- TiAgCu4 (F-43m), neutral Cu vacancy, 24-atom cell, from the pure elements: r2SCAN+SOC defect formation energy 0.99 eV
- BaCa (R-3m, No. 166), neutral antisite barium on the calcium sublattice (Ba_{Ca}), 32-atom simulation cell, Ca-rich chemical potentials: DFT-r2SCAN defect formation energy -0.23 eV
- In2GaAs2Sb (P-3m1), (10-10) surface, 10.2 Å film: DFT-HSE06 (remark: doubtful: it includes the strain energy of another functional's geometry) surface energy 0.22 J/m2
- inverse trirutile WV2O6(001) surface, 17.2 Å slab: LDA+U theoretical band gap 0.00 eV
- NiAg7Al8 (Pm-3m, No. 221): r2SCAN+rVV10 density of states within about 0.4 eV of the Fermi level 0.346 states/eV per atom
- AuAsTe(001) surface (C2/m, No. 12), 11.8 Å slab: PET-MAD-S 1.6 (machine-learned potential) surface energy 0.34 J/m2
- Co3Sn4(0001) surface (R-3m, No. 166), 8.8 Å slab: DFT-HSE06 work function 4.17 eV
- ZrTi5NbN7 (Cm), O substituting for N (site 1 of 7), 1 in 21: DFT-HSE06 density of states within about 0.4 eV of the Fermi level 0.307 states/eV per atom
- Ti3Ru2Cu (P4/mmm, No. 123): optB88-vdW density of states within about 0.4 eV of the Fermi level 0.691 states/eV per atom
- Na2FeBr4 (Cmmm, No. 65): DFT-HSE06 largest spin moment on one atom 3.712 μB
- sulphotsumoite (Bi3Te2S), nickel incorporated on the bismuth sublattice (Ni_{Bi}) (next to 3 S), 1/18 substitution: rVV10 (remark: doubtful: the moment doesn't fit the electron count, so bands are partly filled on this k-mesh) net spin moment of the cell 1.649 μB, largest spin moment on one atom 1.121 μB
- cesium hexafluorostannate (Fm-3m, No. 225): WC theoretical widest gap near the Fermi level 5.823 eV, theoretical gap between filled and empty levels 5.823 eV
- Ba4Si2SeS7 (P1, No. 1): revM11 theoretical band gap 8.56 eV
- Li2BaGeO4 (I-42m, No. 121), gallium incorporated on the germanium sublattice (Ga_{Ge}), 25% Ga doping: rVV10 theoretical widest gap near the Fermi level 3.648 eV, theoretical gap between filled and empty levels 0.000 eV
- Zr5AlSb3 (P6_3/mcm, No. 193), neutral antisite zirconium on the aluminum sublattice (Zr_{Al}), pure-element reservoirs, 36-atom supercell: r2SCAN+SOC (remark: doubtful: it includes the strain energy of another functional's geometry) defect formation energy 2.59 eV
- CoPd2 (Immm), (010) surface, 9.2 Å film: DFT-r2SCAN surface energy 1.87 J/m2